a free-standing (001) film of 6 cation layers cut from polar orthorhombic (Pca21) HfO2 (polar axis c, with 2 × (OH⁻ added on the positive face and H⁺ added on the negative face) per 26 Å² cell, faces named by its polarization as cut) was studied in one-shot HSE06 on r2SCAN+rVV10 orbitals and geometries (remark: not checked against measurements; the film left that phase as it relaxed, and what it became depends on the search), where its excess energy per surface area (mean of both faces, relative to the crystal and free H2O at 0 K) equals 0.251 J/m² and its energy relative to the bulk monoclinic (P21/c) phase and free H2O at 0 K equals 140.2 meV per cation.